1. Nb2TiSe6, P on the Se site (next to 1 Nb and 2 Ti) in a sheet, 1 out of 18: r2SCAN cell parameter a 3.516 Å, b-axis length 18.39 Å, thickness between the outermost atoms 3.398 Å, average distance from the dopant site to its 3 nearest neighbors 2.439 Å, change in the in-plane area per atom 0.078 %
2. Al4Zr3O12 in R-3, #148: MS1 (remark: doubtful: it includes the strain energy of another functional's geometry) formation enthalpy -3.28 eV per atom
3. Hf2S2SeTe in Pm: rev-vdW-DF2 V/N 24.9 Å3/atom
4. Au3Cu in I4/mmm, #139: HSE06 (remark: doubtful: it includes the strain energy of another functional's geometry) formation enthalpy -0.05 eV per atom [experiment: Au3Cu (phase not stated): formation enthalpy = -16.1 kJ/mol (298 K)]